Simulation summary

According to r²SCAN on r²SCAN+rVV10 geometries, a free-standing (010) film of 6 cation layers cut from polar orthorhombic (Pca21) ZrO2 (polar axis c, with 2 H2O taken up on each face per 27 Å² cell) (remark: the same calculation in r2SCAN+rVV10 missed its lab check) has a specific surface energy (mean of both faces, relative to the crystal and free H2O at 0 K) of -0.16 J m⁻² and a [E(slab + n H2O) − E(bare slab) − n E(H2O)]/n of -1.694 eV. According to PBEsol on r²SCAN+rVV10 geometries, a free-standing (111) slab of cubic (Fm-3m) HfO2 with 5 cation layers (at -3% biaxial strain, bare, held to its symmetry) (remark: not checked against measurements; keeps its phase only while its symmetry is held) has a specific surface energy (mean of both faces, relative to the equally strained crystal) of 0.74 J m⁻², a relative energy (unstrained monoclinic P21/c bulk taken as zero) of 456.0 meV per cation and an absolute vacuum-level difference between the two surfaces of 0.00 eV. According to LDA on r²SCAN+rVV10 geometries, an m-Hf0.5Zr0.5O2 (100) slab in vacuum (P21/c, 6 cation layers) (alternating Hf and Zr planes, 2×1 supercell, clean surfaces) (remark: not checked against measurements) has a specific surface energy (mean of both faces) of 1.92 J m⁻², a ΔE_tot w.r.t. the bulk P21/c phase of 547.3 meV per cation and an absolute vacuum-level difference between the two surfaces of 0.00 eV.